r2SCAN-D4//ωB97X-D3(BJ) run on gas-phase oxidative addition NbCp(CO)3 + NH3 → NbH(NH2)Cp(CO)3 (remark: the same calculation in ωB97M-V missed its lab check on transition metals' reaction enthalpies) finished: reaction enthalpy at 298 K = -23.6 kJ/mol
PBE0-D3(BJ)//ωB97X-D3(BJ) run on gas-phase protolysis Cu(hfac)(cod) + HCl → Cu(cod)Cl + Hhfac, Hhfac: hexafluoroacetylacetone (enol), cod: 1,5-cyclooctadiene, hfac: hexafluoroacetylacetonate (remark: the same calculation in ωB97M-V missed its lab check on transition metals' reaction enthalpies) finished: reaction enthalpy at 298 K = 16.8 kJ/mol
r2SCAN-D4//ωB97X-D3(BJ) run on the gas-phase protolysis Co(Me-amd)2 + HI → Co(Me-amd)I + HMe-amd, HMe-amd: N,N'-dimethylacetamidine, Me-amd: N,N'-dimethylacetamidinate (remark: the same calculation in ωB97M-V missed its lab check on transition metals' reaction enthalpies) finished: reaction enthalpy at 298 K = -55.9 kJ/mol
CCSD(T)//ωB97X-D3(BJ) run on gas-phase ligand exchange between CrO2Cl2 and AlI3 to form CrO2ClI and AlClI2 (remark: not checked against measurements) finished: reaction enthalpy at 298 K = -22.6 kJ/mol
r2SCAN-D4//ωB97X-D3(BJ) run on protonolysis reaction RuF5 + (CH3)3CNH2 → Ru((CH3)3CNH)F4 + HF in the gas phase (remark: the same calculation in ωB97M-V missed its lab check on transition metals' reaction enthalpies) finished: reaction enthalpy at 298 K = -103.8 kJ/mol
CCSD(T)//ωB97X-D3(BJ) run on the gas-phase protolysis SiHCl3 + HBr → SiBrCl3 + H2 finished: reaction enthalpy at 298 K = -66.4 kJ/mol
r2SCAN-D4//ωB97X-D3(BJ) run on gas-phase proton-transfer reaction MoF5 + N2H4 → Mo(NH2NH)F4 + HF (remark: the same calculation in ωB97M-V missed its lab check on transition metals' reaction enthalpies) finished: reaction enthalpy at 298 K = -39.1 kJ/mol
ωB97M-V//ωB97X-D3(BJ) run on protonolysis reaction Ti(CH3)Cl3 + HN(CH3)2 → Ti(N(CH3)2)(CH3)Cl2 + HCl in the gas phase (remark: this method missed its lab check on transition metals' reaction enthalpies) finished: reaction enthalpy at 298 K = 46.5 kJ/mol, Gibbs energy of reaction at 100 °C and 1 bar = 50.0 kJ/mol, Gibbs energy of reaction at 200 °C and 1 bar = 51.2 kJ/mol, Gibbs energy of reaction at 300 °C and 1 bar = 52.3 kJ/mol, Gibbs energy of reaction at 400 °C and 1 bar = 53.3 kJ/mol